First-principles data

Calculations on Ga3Al2As4Sb (space group Imm2) with DFT (r2SCAN) (remark: doubtful: it includes the strain energy of another functional's geometry) yield a ΔE_f of -0.44 eV per atom.
With DFT (PBEsol), we obtain for a neutral missing nitrogen atom (site 2 of 4) in HfZr5N6 (space group P2/m) (24-atom simulation cell, with respect to the elemental phases) a defect formation enthalpy ΔH_f of 3.39 eV.
Calculations on the (10-10) surface of wurtzite BP (space group P63mc) (16.6 Å film) with HSEsol yield a theoretical electronic band gap of 1.13 eV. Experimentally, bulk BP (zinc blende, F-43m) has a band gap of 2.0 eV.
With revPBE, we obtain for Ca3MgF8 (space group Pm-3m) a mean atomic volume of 13.6 Å³/atom.
With DFT (PBE), we obtain for the (110) face of GaP (7.8 Å thin film) a theoretical electronic band gap of 1.29 eV. When bulk GaP (zincblende, F-43m) is measured, the band gap is 2.25 eV (300 K).
Calculations on the (11-20) face of WC-type MoP (9.6 Å thin film) with DFT (PBE) yield a density of states N(E) averaged over approximately E_F ± 0.2 eV of 0.889 states/eV per atom.
With DFT-LDA, we obtain for a neutral native silicon interstitial in Mg6SiGe2 (space group Immm) (36-atom simulation cell, with respect to the elemental phases) a defect formation enthalpy ΔH_f of 2.61 eV.
With DFT (PBEsol), we obtain for a neutral tellurium antisite on the sulfur site (site 2 of 3) in a sheet of HfZrS3Te (36-atom simulation cell, with respect to the elemental phases) a defect formation enthalpy ΔH_f of 1.19 eV.
Calculations on the (001) face of C54 TiSi2 (space group Fddd) (4.3 Å thin film) with PET-MAD-S 1.6 (machine-learned potential) yield a specific surface energy of 1.93 J m⁻².
With DFT (PBEsol), we obtain for WMoC (space group Pna21) (remark: doubtful: it includes the strain energy of another functional's geometry) a ΔE_f of -0.14 eV per atom.
Calculations on ScAl2InO6 (space group Cm) with DFT (PBEsol) yield a ΔE_f of -2.76 eV per atom.
With HSE06@PBE, we obtain for the (010) face of alpha-PbF2 (5.8 Å thin film) an E_vac − E_CBM of 1.46 eV.